Simulation summary

ordered In0.25Al0.75As [#215], substitutional Sn impurity at the In site, ordered alloy by HSE -> nearest-neighbour Sn–As distance, charge state 0 2.66 angstrom, Sn dopant offset from the lattice site at q = 0 0.01 angstrom, nearest-neighbour Sn–As distance, charge state -1 2.62 angstrom, Sn dopant offset from the lattice site at q = -1 1.26 angstrom
Al8SbAs7 [F-43m], Sn on Al's site, an ordered alloy, on the 16e site with 4 As neighbours at a mean 2.48 Å by HSE -> nearest-neighbour Sn–As distance, charge state +1 2.61 angstrom, Sn dopant offset from the lattice site at q = +1 0.02 angstrom, nearest-neighbour Sn–As distance, charge state 0 2.68 angstrom, Sn dopant offset from the lattice site at q = 0 0.14 angstrom